Calculated properties

With SCAN, we obtain for cubic Cr$_3$Al (Pm$\bar{3}$n) (with the lattice vectors of Cr$_3$Si) a net moment of 0.00 μB/atom.
With DFT-PBEsol, we obtain for orthorhombic Fe$_2$Pd$_4$CuPt (Cmmm) (under 4 GPa pressure) a net moment of 0.94 μB/atom.